DFT results

Formula  Space group  System  Method  Result
ordered GaSe0.625S0.375  P3m1  ε_biax = +2% in the (0001) plane, all other strains zero  r²SCAN+D3(BJ)  mean distance to the nearest neighbour 2.425 Å; shortest distance from S to its first shell of neighbours 2.385 Å; longest distance from S to its first shell of neighbours 2.386 Å
Ag5V2  I4/mmm  fixed Ti2Ag5 cell  PBEsol  mean distance to the nearest neighbour 2.757 Å; mean distance from the V site to its 12 nearest neighbours 2.754 Å
SrVF6  Fm-3m  on the lattice of SrMoF6  PBEsol  mean distance to the nearest neighbour 1.937 Å; mean distance from the V site to its 6 nearest neighbours 1.859 Å
sodium hydride (NaH)  P63mc  fixed AgH cell  PBEsol  mean distance to the nearest neighbour 1.913 Å; mean distance from the Na site to its 4 nearest neighbours 1.920 Å
Co3CeB2  P6/mmm  ε_biax = +3% in the (0001) plane, all other strains zero  r2SCAN  mean distance to the nearest neighbour 2.253 Å; shortest distance from B to its first shell of neighbours 2.108 Å; longest distance from B to its first shell of neighbours 2.108 Å
Zn3Ni  I4/mmm  fixed NiAu3 cell  r2SCAN  mean distance to the nearest neighbour 2.810 Å; mean distance from the Zn site to its 12 nearest neighbours 2.818 Å
HgMnF2  C2/m  ε_biax = +3% in the (001) plane, all other strains zero  PBEsol  mean distance to the nearest neighbour 2.468 Å; shortest distance from Hg to its first shell of neighbours 3.399 Å; longest distance from Hg to its first shell of neighbours 3.649 Å
Ga2Au2Ni3  C2/m  fixed Pd3Au2Ga2 cell  PBEsol  mean distance to the nearest neighbour 2.547 Å; mean distance from the Ni site to its first shell of neighbours 2.724 Å
Co2Cu3Pt3  Pm  on the lattice of Co2Cu3Ni3  PBEsol  mean distance to the nearest neighbour 2.391 Å; mean distance from the Pt site to its 12 nearest neighbours 2.496 Å
Bi2K2RbFr3  P3m1  fixed Cs3RbK2Bi2 cell  r2SCAN  mean distance to the nearest neighbour 3.820 Å; mean distance from the Fr site to its 11 nearest neighbours 4.161 Å
TiBaSb2  Cmcm  fixed BaTiBi2 cell  r2SCAN  mean distance to the nearest neighbour 2.934 Å; mean distance from the Sb site to its first shell of neighbours 2.777 Å
Pb2HgBa4  R-3m  fixed Sr4HgPb2 cell  r2SCAN  mean distance to the nearest neighbour 3.491 Å; mean distance from the Ba site to its first shell of neighbours 3.503 Å
ordered PbS0.75Te0.25  C2/m  +1.5% [100] uniaxial strain, lateral dimensions fixed  HSE06  mean distance to the nearest neighbour 3.021 Å; shortest distance from Te to its first shell of neighbours 3.159 Å; longest distance from Te to its first shell of neighbours 3.212 Å
Tl6WO12  R-3  +4.5% shear strain between [11-20] and [0001]  r2SCAN  mean distance to the nearest neighbour 2.055 Å; shortest distance from O to its first shell of neighbours 1.918 Å; longest distance from O to its first shell of neighbours 2.416 Å
Al2In4N3P3  P3m1  fixed In4Al2N3As3 cell  r2SCAN  mean distance to the nearest neighbour 2.230 Å; mean distance from the P site to its 4 nearest neighbours 2.469 Å
ScNbO4  P-4m2  on the lattice of YNbO4  r2SCAN  mean distance to the nearest neighbour 2.028 Å; mean distance from the Sc site to its 4 nearest neighbours 2.075 Å